The reaction N-H* + SiMe3(NMe2) → N-SiMe3* + HNMe2 (SiMe3(NMe2) = (dimethylamino)trimethylsilane) on low-cristobalite SiO$_2$(101) carrying 4.9 surface-bound NH$_2$ species per nm² (at a gas pressure of 10 Pa, in a 1.63 nm² simulation cell) was studied in transition-state theory on ωB97M-V//r²SCAN+rVV10 (remark: not checked against measurements; the slab has a lower form; the surface is metastable, as it has a lower form), where its E$_a$ for desorption of the gaseous product (Arrhenius, 250 °C) equals 0.32 eV and its log10 of the rate coefficient for desorption of the gaseous product in s⁻¹ at 250 °C equals 12.9.